{"formula": "Li5Te4I", "sg": "I4/mmm, No. 139", "xc": "r²SCAN+rVV10", "a-axis plasma frequency [eV]": 4.26, "plasma energy along the b direction [eV]": 4.26, "c-axis plasma frequency [eV]": 1.18, "maximum plasma frequency over all directions [eV]": 4.26}
{"formula": "ScTe", "sg": "P-6m2", "xc": "r²SCAN+rVV10", "a-axis plasma frequency [eV]": 2.21, "plasma energy along the b direction [eV]": 2.21, "c-axis plasma frequency [eV]": 2.44, "maximum plasma frequency over all directions [eV]": 2.44}
{"formula": "HfBeAs", "sg": "P-6m2, No. 187", "xc": "r²SCAN+rVV10", "a-axis plasma frequency [eV]": 6.44, "plasma energy along the b direction [eV]": 6.44, "c-axis plasma frequency [eV]": 8.02, "maximum plasma frequency over all directions [eV]": 8.02}
{"formula": "CaMg2Sn2", "sg": "P-3m1", "xc": "r²SCAN+rVV10", "a-axis plasma frequency [eV]": 3.69, "plasma energy along the b direction [eV]": 3.69, "c-axis plasma frequency [eV]": 6.06, "maximum plasma frequency over all directions [eV]": 6.06}
{"formula": "NaScSe", "sg": "P4/nmm, No. 129", "xc": "r²SCAN+rVV10", "a-axis plasma frequency [eV]": 2.12, "plasma energy along the b direction [eV]": 2.12, "c-axis plasma frequency [eV]": 1.26, "maximum plasma frequency over all directions [eV]": 2.12}
{"formula": "TaPd2", "sg": "Immm, No. 71", "xc": "r²SCAN+rVV10", "a-axis plasma frequency [eV]": 6.56, "plasma energy along the b direction [eV]": 3.84, "c-axis plasma frequency [eV]": 6.13, "maximum plasma frequency over all directions [eV]": 6.56}
{"formula": "KTlSn2O6", "sg": "Fm-3m", "xc": "r²SCAN+rVV10", "a-axis plasma frequency [eV]": 2.87, "plasma energy along the b direction [eV]": 2.87, "c-axis plasma frequency [eV]": 2.87, "maximum plasma frequency over all directions [eV]": 2.87}
{"formula": "CsSr2LaNi8P8", "sg": "P4/nmm, No. 129", "xc": "r2SCAN", "a-axis plasma frequency [eV]": 4.99, "plasma energy along the b direction [eV]": 4.99, "c-axis plasma frequency [eV]": 0.19, "ωp,mid/ωp,min": 16.6}
{"formula": "SnSb2", "sg": "P4/mmm, No. 123", "xc": "r²SCAN+rVV10", "a-axis plasma frequency [eV]": 9.90, "plasma energy along the b direction [eV]": 9.90, "c-axis plasma frequency [eV]": 9.53, "maximum plasma frequency over all directions [eV]": 9.90}
{"formula": "Ca5AsS4", "sg": "I4/m, No. 87", "xc": "r²SCAN+rVV10", "a-axis plasma frequency [eV]": 0.92, "plasma energy along the b direction [eV]": 0.92, "c-axis plasma frequency [eV]": 1.91, "maximum plasma frequency over all directions [eV]": 1.91}
{"formula": "Pt2CuSn2", "sg": "P-3m1", "xc": "r²SCAN+rVV10", "a-axis plasma frequency [eV]": 5.53, "plasma energy along the b direction [eV]": 5.53, "c-axis plasma frequency [eV]": 4.29, "maximum plasma frequency over all directions [eV]": 5.53}
{"formula": "Pb5Bi3", "sg": "Cmmm", "xc": "r²SCAN+rVV10", "a-axis plasma frequency [eV]": 6.80, "plasma energy along the b direction [eV]": 6.57, "c-axis plasma frequency [eV]": 7.18, "maximum plasma frequency over all directions [eV]": 7.18}
{"formula": "HfBeB", "sg": "P-6m2, No. 187", "xc": "r²SCAN+rVV10", "a-axis plasma frequency [eV]": 6.27, "plasma energy along the b direction [eV]": 6.27, "c-axis plasma frequency [eV]": 5.81, "maximum plasma frequency over all directions [eV]": 6.27}
{"formula": "L10 CuAu", "xc": "r²SCAN+rVV10", "a-axis plasma frequency [eV]": 8.90, "plasma energy along the b direction [eV]": 8.90, "c-axis plasma frequency [eV]": 8.62, "maximum plasma frequency over all directions [eV]": 8.90}
{"formula": "Sn3SbTe2", "sg": "Immm", "xc": "r²SCAN+rVV10", "a-axis plasma frequency [eV]": 4.44, "plasma energy along the b direction [eV]": 6.10, "c-axis plasma frequency [eV]": 4.41, "maximum plasma frequency over all directions [eV]": 6.10}
{"formula": "Po3Se4", "sg": "R-3m", "xc": "r²SCAN+rVV10", "a-axis plasma frequency [eV]": 7.52, "plasma energy along the b direction [eV]": 7.52, "c-axis plasma frequency [eV]": 4.83, "maximum plasma frequency over all directions [eV]": 7.52}
{"formula": "TiNbS4", "sg": "P2/m, No. 10", "xc": "r²SCAN+rVV10", "a-axis plasma frequency [eV]": 3.81, "plasma energy along the b direction [eV]": 4.34, "c-axis plasma frequency [eV]": 1.27, "maximum plasma frequency over all directions [eV]": 4.34}
{"formula": "Sn2SbSe", "sg": "R-3m, No. 166", "xc": "r²SCAN+rVV10", "a-axis plasma frequency [eV]": 6.39, "plasma energy along the b direction [eV]": 6.39, "c-axis plasma frequency [eV]": 6.10, "maximum plasma frequency over all directions [eV]": 6.39}
{"formula": "Hg2SbOF6", "sg": "Fd-3m", "xc": "r²SCAN+rVV10", "a-axis plasma frequency [eV]": 0.85, "plasma energy along the b direction [eV]": 0.85, "c-axis plasma frequency [eV]": 0.85, "maximum plasma frequency over all directions [eV]": 0.85}
{"formula": "Ca2AlGeO6", "sg": "P2_1/c, No. 14", "xc": "r²SCAN+rVV10", "a-axis plasma frequency [eV]": 2.00, "plasma energy along the b direction [eV]": 2.09, "c-axis plasma frequency [eV]": 1.99, "maximum plasma frequency over all directions [eV]": 2.09}
{"formula": "ordered In0.8Al0.2", "sg": "I4/m, No. 87", "xc": "r²SCAN+rVV10", "a-axis plasma frequency [eV]": 9.88, "plasma energy along the b direction [eV]": 9.88, "c-axis plasma frequency [eV]": 10.16, "maximum plasma frequency over all directions [eV]": 10.16}
{"formula": "ZnInN2", "sg": "I-42d, No. 122", "xc": "r²SCAN+rVV10", "a-axis plasma frequency [eV]": 4.17, "plasma energy along the b direction [eV]": 4.17, "c-axis plasma frequency [eV]": 4.52, "maximum plasma frequency over all directions [eV]": 4.52}
{"formula": "Y3Te2Se2", "sg": "Cmmm", "xc": "r²SCAN+rVV10", "a-axis plasma frequency [eV]": 2.96, "plasma energy along the b direction [eV]": 3.42, "c-axis plasma frequency [eV]": 3.56, "maximum plasma frequency over all directions [eV]": 3.56}
{"formula": "Ge4S5", "sg": "Immm, No. 71", "xc": "r²SCAN+rVV10", "a-axis plasma frequency [eV]": 3.87, "plasma energy along the b direction [eV]": 4.07, "c-axis plasma frequency [eV]": 3.22, "maximum plasma frequency over all directions [eV]": 4.07}